CdHgTe2 in P4/mmm, No. 123 by DFT-PBE (remark: doubtful: it includes the strain energy of another functional's geometry) => formation energy referenced to the Fm-3m phases of CdTe and HgTe 0.152 meV atom⁻¹
SiO2 in Imma, No. 74, neutral silicon vacancy (VSi), 36 atoms/cell by DFT-r2SCAN => net μ_spin per cell 4 Bohr magnetons, largest on-site spin moment 0.745 Bohr magnetons
Pb3S2Se in C2/m, No. 12, bismuth substituting for lead (BiPb) (next to 3 S and 3 Se), doped with 8.33% bismuth by DFT-PBEsol => lattice constant a 18.48 angstrom, lattice constant b 4.209 angstrom, cell parameter along the c axis 8.436 angstrom, mean dopant-site bond length (CN = 6) 2.904 angstrom, relative change in mean atomic volume -0.170 %
TaSiC2 in P6_3mc, No. 186 by DFT-PBE (remark: without LO-TO splitting) => highest Γ-point phonon frequency 715 cm-1